According to DFT-HSE06, Cr_Sn in cassiterite (O2Sn) (charge -1, spin 3/2, about D2h symmetry, nucleus: Sn with 6 O at 2.04 to 2.09 Å, 3.68 Å from the atom with the most spin, mean of 4 alike) (remark: the isotropic part lacks core polarization) has a ¹¹⁹Sn isotropic hyperfine parameter of -18.9 MHz and an anisotropic part (A∥ − a)/2 of the ¹¹⁹Sn hyperfine interaction of -1.07 MHz.